## InAl4As4Sb [R3m], (11-20) face, 6.2 Å film
SG4 results
calculated energy gap: 0.2 eV

## BaSnF6 [Fm-3m], neutral F vacancy, 32-atom cell
r²SCAN results
total spin magnetic moment of the cell: 1.001 μB
largest atomic spin magnetic moment: 0.367 μB

## Ge5Si [P21], (100) face, 11.8 Å film, hydrogen-capped
HSE06 results
calculated energy gap: 1.5 eV

## Mg3TaPd4 [P4/mmm], Hf substituting for Ta, 1 in 4
r²SCAN results
substitution energy: -0.7 eV

## SrMnSi [P4/nmm], (100) face, 5.9 Å film
PBEsol results
avg. NN distance r_NN: 2.571 Å
height difference between the highest and lowest nuclei in the film: 4.796 Å
smallest interatomic separation: 2.291 Å

## Na2LaYTe2S2 [P2/m]
r²SCAN results
volume: 29 Å3/atom

## Ba3Mg2Cu2Sb4 [P-3m1], neutral Ba monovacancy (9-fold site), 44-atom cell, from the pure elements
LDA results
remark: doubtful: it includes the strain energy of another functional's geometry
E_f: 4.6 eV

## Pb3SnSeTe3 [R3m], As incorporated on the Te sublattice (site 1 of 3), 1 in 12
HSE06 results
calculated ε(lowest unoccupied) − ε(highest occupied): 0.000 eV

## CdHgSe2 [Cm], (010) face, 6.5 Å film
r²SCAN results
E_vac − E_CBM: 4.3 eV

## B2 ZrCo
PBEsol+DMFT results
remark: not the ground state
largest persistent d-electron local moment in the paramagnet: 0.582 μB
max. d-shell μ_inst: 1.528 μB

## InSn3 [P-6m2], (11-20) face, 9.9 Å film
MS1 results
remark: doubtful: the k-mesh, or the interpolation on it, may be too coarse
density of states N(E) averaged over approximately E_F ± 0.2 eV: 0.470 states/eV per atom

## MnTa2S6 [C2/m], sheet, 1 layer
rVV10 results
net magnetic moment μ: 0.1 μ_B/atom

## Ba2Al [P-62m], (10-10) face, 7.6 Å film
PBEsol results
workfunction: 2.2 eV

## half-Heusler TiNiGe, (110) face, 11.9 Å film
r²SCAN results
avg. NN distance r_NN: 2.384 Å
height difference between the highest and lowest nuclei in the film: 9.900 Å
smallest interatomic separation: 2.349 Å

## Ga4Al2PBi3Sb2 [P1]
PBEsol results
E_form: 0.0 eV/atom

## GeSi5 [R3], neutral interstitial H, 48-atom cell
HSE06 results
calculated widest gap in the density of states around E_F: 0.629 eV
calculated ε(lowest unoccupied) − ε(highest occupied): 0.000 eV

## Mg2Ga5 [I4/mmm], neutral Ga-on-Mg antisite defect, 28-atom cell, Mg-rich
r²SCAN+SOC results
remark: doubtful: it includes the strain energy of another functional's geometry
E_f: 1.2 eV

## Cd5S4Se [R-3m], (11-20) face, 7.7 Å film
TM results
IP: 5.2 eV

## SiC, P substituting for Si in a sheet, 2.78% P
PBEsol results
total spin magnetic moment of the cell: 1 μB
largest atomic spin magnetic moment: 0.123 μB

## Bi4S3Se3 [Pmc21], (010) face, 11.5 Å film
HSEsol results
IP: 6.0 eV

## Zn2Sn2PBi3 [C2]
r²SCAN results
remark: doubtful: it includes the strain energy of another functional's geometry
E_form: 0.0 eV/atom

## TaMo5 [P-3m1], (10-10) face, 7.7 Å film
HSEsol+SOC results
density of states N(E) averaged over approximately E_F ± 0.2 eV: 0.623 states/eV per atom

## VPt3Zn2 [P4/mmm], (101) face, 10.7 Å film
HSE06 results
workfunction: 4.8 eV

## Ni2AuSn4 [R-3m], (11-20) face, 6.3 Å film
r²SCAN results
density of states N(E) averaged over approximately E_F ± 0.2 eV: 0.565 states/eV per atom